First-principles data

an isolated pair of neutral Ti and Ba atoms (lowest electronic state found, head-on collision, by centre-of-mass energy) was studied in scalar-relativistic CCSD(T) (remark: not checked against measurements), where its apsis of the collision at 100 eV equals 1.143 angstrom, its apsis of the collision at 300 eV equals 0.874 angstrom, its apsis of the collision at 1000 eV equals 0.615 angstrom and its apsis of the collision at 3000 eV equals 0.4339 angstrom.
an isolated neutral Cr–Cr atom pair (lowest electronic state found, head-on collision, by centre-of-mass energy) was studied in scalar-relativistic PBE0 (remark: not checked against measurements), where its apsis of the collision at 1000 eV equals 0.507 angstrom and its apsis of the collision at 3000 eV equals 0.3415 angstrom.
Within scalar-relativistic r2SCAN, an isolated system of one neutral scandium atom and one neutral cesium atom (lowest electronic state found, head-on collision, by centre-of-mass energy) (remark: not checked against measurements) is found to have an apsis of the collision at 1000 eV of 0.613 angstrom and an apsis of the collision at 3000 eV of 0.4264 angstrom.
an isolated pair of neutral Mo and Cd atoms (lowest electronic state found, head-on collision, by centre-of-mass energy) was studied in scalar-relativistic ωB97M-V (remark: not checked against measurements), where its apsis of the collision at 1000 eV equals 0.697 angstrom and its apsis of the collision at 3000 eV equals 0.4947 angstrom.
Within scalar-relativistic MP2, an isolated pair of neutral Cr and I atoms (lowest electronic state found, head-on collision, by centre-of-mass energy) (remark: not checked against measurements; less sure, as one determinant describes the pair poorly) is found to have an apsis of the collision at 3000 eV of 0.4383 angstrom.
Within scalar-relativistic r2SCAN, an isolated system of one neutral sodium atom and one neutral argon atom (lowest electronic state found, head-on collision, by centre-of-mass energy) (remark: not checked against measurements) is found to have an apsis of the collision at 1 eV of 2.122 angstrom, an apsis of the collision at 3 eV of 1.825 angstrom, an apsis of the collision at 10 eV of 1.510 angstrom, an apsis of the collision at 30 eV of 1.204 angstrom, an apsis of the collision at 100 eV of 0.841 angstrom and an apsis of the collision at 300 eV of 0.604 angstrom.
Within scalar-relativistic CCSD(T), an isolated pair of neutral Hf and Au atoms (lowest electronic state found, head-on collision, by centre-of-mass energy) (remark: not checked against measurements) is found to have an apsis of the collision at 300 eV of 0.998 angstrom.
an isolated system of one neutral silver atom and one neutral antimony atom (lowest electronic state found, head-on collision, by centre-of-mass energy) was studied in scalar-relativistic LDA (remark: not checked against measurements), where its apsis of the collision at 1000 eV equals 0.718 angstrom and its apsis of the collision at 3000 eV equals 0.520 angstrom.
Within scalar-relativistic PBE0, an isolated pair of neutral Cs and Re atoms (lowest electronic state found, head-on collision, by centre-of-mass energy) (remark: not checked against measurements) is found to have an apsis of the collision at 300 eV of 1.019 angstrom, an apsis of the collision at 1000 eV of 0.762 angstrom and an apsis of the collision at 3000 eV of 0.561 angstrom.
an isolated system of one neutral strontium atom and one neutral tantalum atom (lowest electronic state found, head-on collision, by centre-of-mass energy) was studied in scalar-relativistic MP2 (remark: not checked against measurements; lacks spin-orbit coupling, which matters here; less sure, as one determinant describes the pair poorly), where its apsis of the collision at 1 eV equals 2.297 angstrom.
Within scalar-relativistic PBE0, an isolated pair of neutral Ga and Os atoms (lowest electronic state found, head-on collision, by centre-of-mass energy) (remark: not checked against measurements; lacks spin-orbit coupling, which matters here) is found to have an apsis of the collision at 1 eV of 1.840 angstrom, an apsis of the collision at 3 eV of 1.755 angstrom, an apsis of the collision at 10 eV of 1.595 angstrom, an apsis of the collision at 30 eV of 1.383 angstrom and an apsis of the collision at 100 eV of 1.117 angstrom.
an isolated pair of neutral He and Cs atoms (lowest electronic state found, head-on collision, by centre-of-mass energy) was studied in scalar-relativistic r2SCAN (remark: not checked against measurements), where its apsis of the collision at 1000 eV equals 0.2941 angstrom and its apsis of the collision at 3000 eV equals 0.170 angstrom.
an isolated pair of neutral Au and Pb atoms (lowest electronic state found, head-on collision, by centre-of-mass energy) was studied in scalar-relativistic CCSD(T) (remark: not checked against measurements; lacks spin-orbit coupling, which matters here), where its apsis of the collision at 1 eV equals 2.049 angstrom, its apsis of the collision at 3 eV equals 1.966 angstrom, its apsis of the collision at 10 eV equals 1.801 angstrom, its apsis of the collision at 30 eV equals 1.592 angstrom and its apsis of the collision at 100 eV equals 1.324 angstrom.
Within scalar-relativistic Hartree-Fock, an isolated system of one neutral lithium atom and one neutral tellurium atom (lowest electronic state found, head-on collision, by centre-of-mass energy) (remark: not checked against measurements) is found to have an apsis of the collision at 1 eV of 1.821 angstrom, an apsis of the collision at 3 eV of 1.657 angstrom, an apsis of the collision at 10 eV of 1.370 angstrom, an apsis of the collision at 30 eV of 1.061 angstrom, an apsis of the collision at 100 eV of 0.771 angstrom and an apsis of the collision at 300 eV of 0.545 angstrom.
an isolated pair of neutral Ca and Zn atoms (lowest electronic state found, head-on collision, by centre-of-mass energy) was studied in scalar-relativistic CCSD(T) (remark: not checked against measurements), where its apsis of the collision at 1 eV equals 2.538 angstrom, its apsis of the collision at 3 eV equals 2.142 angstrom, its apsis of the collision at 100 eV equals 0.971 angstrom, its apsis of the collision at 300 eV equals 0.722 angstrom and its apsis of the collision at 1000 eV equals 0.517 angstrom.
an isolated system of one neutral magnesium atom and one neutral calcium atom (lowest electronic state found, head-on collision, by centre-of-mass energy) was studied in scalar-relativistic MP2 (remark: not checked against measurements), where its apsis of the collision at 30 eV equals 1.261 angstrom, its apsis of the collision at 100 eV equals 0.915 angstrom, its apsis of the collision at 300 eV equals 0.629 angstrom, its apsis of the collision at 1000 eV equals 0.4178 angstrom and its apsis of the collision at 3000 eV equals 0.2555 angstrom.